* clean cubic TaN(100) in a distorted geometry, surface Ta atom (bonded to 5 N, and to Br of the adsorbate; 0.5 Å below the adsorbate-free surface's top heavy atom) beside reacted HBr (split into Br (on Ta) and H (on Ta)), θ = 0.65 nm⁻²: r2SCAN on r2SCAN+rVV10 geometries (remark: the thin slab distorts; the surface is metastable, as it has a lower form; other products may be lower) net Bader charge of the tantalum atom in the ground state 1.95 e, Ta Bader charge (core-hole state, incl. hole charge) 1.45 e